First-principles data

the surface reaction HCHO_ads → CH$_2$_ads + O_ads on Ru(0001) with 2.9 × 10¹⁴ cm⁻² of preadsorbed CH$_2$CHCH$_2$ (1.02 nm² cell) was studied in r²SCAN+rVV10//rev-vdW-DF2 (remark: the same calculation in rev-vdW-DF2 missed its lab check on clean surfaces' barriers), where its activation barrier relative to the adsorbed reactant equals 1.05 eV, its reverse reaction barrier with respect to separately adsorbed products equals 2.13 eV and its transition-state energy relative to that on the clean surface, both referenced to the gas phase equals 0.02 eV.
Within r²SCAN+rVV10//rev-vdW-DF2, the reaction Al(N(CH3)2)3* → Al(N(CH3)2)2* + N(CH3)2* on Al-terminated θ-CuAl2(001) precovered with 2.2 hfac per nm² (1.83 nm² cell, hfac: hexafluoroacetylacetonate) (remark: the same calculation in rev-vdW-DF2 missed its lab check on clean surfaces' barriers; the surface itself rearranges; the layer rearranges into a higher form than its reference, and a lower one may exist; the layer has a lower arrangement that the search missed; the search may have missed a lower arrangement of the layer) is found to have an activation barrier relative to the adsorbed reactant of 1.69 eV.
the reaction Ti(N(CH3)2)3(Cp)* → Ti(N(CH3)2)3* + (Cp)* on Si-terminated C54-TiSi2(111) precovered with 4.4 I per nm² (1.82 nm² cell) was studied in rev-vdW-DF2 (remark: this method missed its lab check on clean surfaces' barriers; the layer rearranges into a higher form than its reference, and a lower one may exist; only an estimate, as no saddle converged), where its activation barrier relative to the adsorbed reactant equals 1.51 eV and its E$_{TS}$ relative to the gas-phase reactant equals 0.93 eV.
the reaction Rh(Me-amd)(CO)2* → Rh(CO)2* + Me-amd* on Rh(111) precovered with 10.2 H per nm² (1.57 nm² cell, Me-amd: N,N'-dimethylacetamidinate) was studied in optB88-vdW//rev-vdW-DF2 (remark: the same calculation in rev-vdW-DF2 missed its lab check on clean surfaces' barriers; a ligand is bound by another atom than usual; the barrier may be far too high, as the path may not begin at the reactant's lowest pose; DFT didn't follow the whole path), where its activation barrier relative to the adsorbed reactant equals 0.33 eV.
Within r²SCAN+rVV10//rev-vdW-DF2, the reaction Mo(CH2CHCH2)Cp(CO)2* → Mo(CH2CHCH)Cp(CO)2* + H* on Mo(110) precovered with 4.6 O per nm² (1.75 nm² cell) (remark: the same calculation in rev-vdW-DF2 missed its lab check on clean surfaces' barriers) is found to have an activation barrier relative to the adsorbed reactant of 0.48 eV and a transition-state energy relative to that on the clean surface, both referenced to the gas phase of -0.10 eV.
the bond scission of adsorbed CH$_3$ that gives CH$_2$* and H* on iridium (100) was studied in rev-vdW-DF2 (remark: this method missed its lab check), where its activation barrier relative to the adsorbed reactant equals 0.13 eV.
Within optB88-vdW//rev-vdW-DF2, the reaction Al(dmap)(CH3)* → Al(CH3)* + dmap* on Al/Cu-terminated η2-CuAl(001) (axes b < c < a) (dmap: 1-dimethylamino-2-propoxide) (remark: the same calculation in rev-vdW-DF2 missed its lab check; DFT didn't follow the whole path) is found to have an activation barrier relative to the adsorbed reactant of 0.85 eV.
the reaction HfHCp(NH)Cl* → HfCp(NH)Cl* + H* on Hf/N-terminated HfN(100) was studied in r²SCAN+rVV10//rev-vdW-DF2 (remark: the same calculation in rev-vdW-DF2 missed its lab check), where its activation barrier relative to the adsorbed reactant equals 0.76 eV.
Within optB88-vdW//rev-vdW-DF2, the reaction Co(tmeda)Cl2* → Co(CH3N(CH3)CH2CHN(CH3)CH3)Cl2* + H* on Si-terminated CoSi2(111) precovered with 5.4 CH3 per nm² (1.49 nm² cell, tmeda: tetramethylethylenediamine) (remark: the same calculation in rev-vdW-DF2 missed its lab check on clean surfaces' barriers; the surface itself rearranges; only an estimate, as no saddle converged) is found to have an activation barrier relative to the adsorbed reactant of 1.12 eV.
the reaction CH$_3$CH* → CH$_3$C* + H* on Al-terminated D023-ZrAl$_3$(110) was studied in optB88-vdW//rev-vdW-DF2 (remark: the same calculation in rev-vdW-DF2 missed its lab check), where its activation barrier relative to the adsorbed reactant equals 1.18 eV.
the reaction Ru(Cp)* → Ru(cyclo[CCHCHCHCH])* + H* on Al/Ru-terminated RuAl(110) was studied in RPBE//rev-vdW-DF2, where its activation barrier relative to the adsorbed reactant equals 1.21 eV.
the reaction CHCHCHCH* → CHCHCH* + CH* on Al-terminated Ni2Al3(10-11) was studied in rev-vdW-DF2 (remark: this method missed its lab check), where its activation barrier relative to the adsorbed reactant equals 0.90 eV.
Within optB88-vdW//rev-vdW-DF2, the SiH$_2$I$_2$* → SiHI$_2$* + H* step on a NiSi(111) slab with Ni/Si termination and 1.9 Me-amd per nm² already adsorbed (1.54 nm² cell, Me-amd: N,N'-dimethylacetamidinate) (remark: the same calculation in rev-vdW-DF2 missed its lab check on clean surfaces' barriers; a pose with a barely broken bond is lower; an adsorbed state may be short-lived; it may split as it lands; the layer rearranges into a higher form than its reference, and a lower one may exist; the search may have missed a lower arrangement of the layer; getting through the layer probably has a higher barrier; only an estimate, as no saddle converged) is found to have an activation barrier relative to the adsorbed reactant of 0.35 eV.
the dissociation of adsorbed SiI$_3$CH$_3$ into adsorbed SiI$_2$CH$_3$ and I on Mo/Si-terminated tetragonal MoSi$_2$(110) was studied in RPBE//rev-vdW-DF2 (remark: the saddle has no imaginary mode on a rigid slab; the barrier may be too low, as DFT didn't follow the whole path; an earlier saddle may be higher), where its activation barrier relative to the adsorbed reactant equals 0.30 eV and its E$_{TS}$ relative to the gas-phase reactant equals -0.89 eV.
the reaction Ti(CH3NCH2)(N(CH3)2)* → Ti(N(CH3)2)* + CH3NCH2* on Al-terminated Al3Ti(110) precovered with 8.6 C per nm² (1.4 nm² cell) was studied in optB88-vdW//rev-vdW-DF2 (remark: the same calculation in rev-vdW-DF2 missed its lab check on clean surfaces' barriers; the surface itself rearranges; the layer rearranges into a higher form than its reference, and a lower one may exist; the layer has a lower arrangement that the search missed; the barrier may be too high, as the path starts above the reactants' lowest state; may include a further rebuilding of the surface), where its activation barrier relative to the adsorbed reactant equals 1.59 eV.
Within optB88-vdW//rev-vdW-DF2, the surface reaction SiFCH$_3$* → CH$_3$* + SiF* on the Si termination of HfSi(210) indexed with b < c < a (remark: the same calculation in rev-vdW-DF2 missed its lab check) is found to have an activation barrier relative to the adsorbed reactant of 1.36 eV.